Calculated properties

crystal, symmetry, case, functional, remark, result
calcium platinum palladium germanide Ca₂Pt₃PdGe₄, No. 115, "neutral antisite Pd on the Pt sublattice (4-fold site), 30-atom supercell", r²SCAN+D3(BJ)+SOC, -, density of states N(E) averaged over approximately EF ± 0.4 eV 0.428 states/eV per atom
YbBi2O4I, P4/mmm, "N substituting for O, 1 in 16", r2SCAN, doubtful: two programs disagree under PBEsol, density of states N(E) averaged over approximately EF ± 0.4 eV 1.329 states/eV per atom
Zr₂IrCo₃ intermetallic, No. 166, "neutral Zr vacancy, 24-atom supercell", EV93, -, density of states N(E) averaged over approximately EF ± 0.4 eV 1.162 states/eV per atom; degree of spin polarisation around EF -30.61 %; net spin magnetic moment per cell 10.41 μ_B; largest atomic spin magnetic moment 1.160 μ_B
As₃Ir₆SiSr, No. 187, "neutral As vacancy, 33-atom supercell", r2SCAN, -, density of states N(E) averaged over approximately EF ± 0.4 eV 0.393 states/eV per atom